When Ti2Fe3 in I4/mmm is calculated with r2SCAN, the closest Fe–Fe contact distance is 2.48 angstrom and the shortest Ti–Fe bond length is 2.57 angstrom.

We ran r2SCAN on Y₂NpO₆ in Immm and found that its shortest Np–O bond length is 2.13 angstrom and its shortest Y–O bond length is 2.29 angstrom.

We ran r²SCAN+U on Sr₅Mn₄O₁₀(CO₃) in Pm and found that its shortest C–O bond length is 1.28 angstrom, its shortest Mn–O bond length is 1.87 angstrom and its shortest Sr–O bond length is 2.58 angstrom.

We ran r2SCAN on Sc3Zr3FeBi2 in P-62m and found that its shortest Sc–Fe bond length is 2.67 angstrom, its shortest Zr–Fe bond length is 3.00 angstrom and its shortest Sc–Bi bond length is 3.03 angstrom.